DFT results

At the HISS level, the carbon interstitial (C_i) in the vicinity of the SiO2–4H-SiC(11-20) interface (1.3 Å into the amorphous SiO2 from interface 2, bonded to 1 C + 1 H + 1 O + 1 Si at charge +2, bonded to 1 O + 2 Si at charge -2) (remark: one site in one model; shallow levels aren't counted; the defect moves or rebonds away from this site) shows a thermodynamically stable charge state with EF at the 4H-SiC valence band maximum of 2 e and a stable charge state for EF at the 4H-SiC conduction band minimum of 0.00 e.